formula, symmetry, case, method, E_f [eV]
alpha-O3SiSr, C2/c, "Vac_Si^{×}, 4e site (0, 0.83, 0.25), under Si-rich conditions", r2SCAN, 11.78
ordered Mg0.4Hg0.2Zn0.4Se, I-4m2, "Vac_Hg^{×}, at the Hg-rich extreme", r²SCAN+rVV10, 2.32
Pd7Ga3, C2/m, "neutral Ga vacancy, site 4i at 0.19 0 0.16, Ga-rich", r2SCAN, 2.47
Dy4Ga12Pd, Im-3m, "Vac_Ga^{×}, 12d site (0.25, 0, 0.5), Ga-rich conditions", r2SCAN, 1.09